{"compound": "hexagonal boron nitride", "space_group": "P63/mmc, #194", "method": "HSE06 hybrid DFT", "computed band gap E_g [eV]": 5.54, "experimental value": "BN (hexagonal, P63/mmc): band gap 6.5 eV (approximate)"}
{"compound": "orthorhombic Bi7 Sm3", "space_group": "Immm, #71", "method": "r2SCAN+rVV10", "remark": "4f levels left out", "computed band gap E_g [eV]": 0.00}
{"compound": "NaTa3Ir3CuSnGeSb2", "space_group": "R3m", "method": "HSE06 hybrid DFT", "computed band gap E_g [eV]": 1.08}
{"compound": "cubic yttrium zirconate", "space_group": "Fd-3m, #227", "method": "r2SCAN0", "computed band gap E_g [eV]": 5.60}
{"compound": "tetragonal Au2 Cu1 Ta1 Te4", "space_group": "P-42c, #112", "method": "HSE06 hybrid DFT", "computed band gap E_g [eV]": 1.64}
{"compound": "orthorhombic O6 Pt2 Ti1", "space_group": "Pbcn, #60", "method": "r2SCAN+U", "computed band gap E_g [eV]": 1.24}
{"compound": "GaSiAsSe", "space_group": "P-6m2", "method": "HSE06 hybrid DFT", "computed band gap E_g [eV]": 1.06}
{"compound": "orthorhombic Be2 Cl6 Mg1", "space_group": "Pbcn, #60", "method": "HSE06 hybrid DFT", "computed band gap E_g [eV]": 6.64}
{"compound": "rhombohedral thallium(I) hexafluorophosphate", "space_group": "R-3, #148", "method": "HSE06 hybrid DFT", "computed band gap E_g [eV]": 7.30}
{"compound": "cubic Cs2 Mg8 Te9", "space_group": "Pm-3m, #221", "method": "HSE06 hybrid DFT", "computed band gap E_g [eV]": 1.77}
{"compound": "TeSe2", "space_group": "C2", "method": "HSE06 with spin-orbit coupling", "computed band gap E_g [eV]": 1.41}
{"compound": "garnet-type Li3Y3Te2O12", "method": "HSE06 hybrid DFT", "computed band gap E_g [eV]": 5.58}